formula & space group & functional & static permittivity \\
\hline
SrMnC$_{2}$O$_{6}$ & R$\bar{3}$ & r²SCAN+U, with HSE06's ε∞ & 11.3 \\
LuB$_{3}$O$_{6}$ & Cc & DFT-r2SCAN & 7.4 \\